First-principles data

According to LDA, tetragonal ordered Zn0.5Cd0.5Te (P-4m2) has a density of 5.993 g cm⁻³, an average nearest-neighbor distance of 2.656 Å, an avg. distance from Zn to its 4 NNs of 2.620 Å and an avg. distance from Cd to its 4 NNs of 2.766 Å.
According to r2SCAN, Ga3In2AsSb4 (Cm) has a density of 5.551 g cm⁻³, an average nearest-neighbor distance of 2.618 Å, a unit-cell edge length a of 14.51 Å, a b-axis length of 4.395 Å, a lattice parameter c of 10.77 Å and an angle between the a and c axes of the conventional cell of 119.3 degrees.
At the r2SCAN level, hexagonal SnAlSr (P6_3/mmc) shows a density of 4.481 g cm⁻³, an average nearest-neighbor distance of 2.949 Å, a unit-cell edge length a of 4.610 Å, a lattice parameter c of 18.79 Å and an avg. distance from Al to its 7 NNs of 3.053 Å.
According to PBE, Ti2TaVO8 (P1) has a density of 5.733 g cm⁻³, an average nearest-neighbor distance of 1.921 Å, a unit-cell edge length a of 4.680 Å, a b-axis length of 5.564 Å, a lattice parameter c of 5.574 Å and an avg. distance from V to its 6 NNs of 2.004 Å.
According to r2SCAN, tetragonal Hf5CP4 (I4/m) has a density of 10.14 g cm⁻³, an average nearest-neighbor distance of 2.429 Å, a unit-cell edge length a of 8.105 Å, a lattice parameter c of 5.128 Å and an avg. distance from P to its 6 NNs of 2.623 Å.
According to PBEsol, monoclinic GeHf2N4 (P2_1/m) has a density of 7.960 g cm⁻³, an average nearest-neighbor distance of 1.941 Å, a unit-cell edge length a of 7.911 Å, a b-axis length of 3.349 Å, a lattice parameter c of 8.595 Å and an angle between the a and c axes of the conventional cell of 117.1 degrees.
According to PBEsol, HfZr2Sn3N8 (C2/m) has a density of 7.393 g cm⁻³, an average nearest-neighbor distance of 2.118 Å, a unit-cell edge length a of 11.05 Å, a b-axis length of 6.430 Å, a lattice parameter c of 6.395 Å and an angle between the a and c axes of the conventional cell of 124.9 degrees.
At the r2SCAN level, La4HfTi3O14 (R-3m) shows a density of 6.305 g cm⁻³, an average nearest-neighbor distance of 2.072 Å, a unit-cell edge length a of 7.434 Å, a lattice parameter c of 18.19 Å, an avg. distance from Ti to its 6 NNs of 1.994 Å and an avg. distance from Hf to its 6 NNs of 2.079 Å.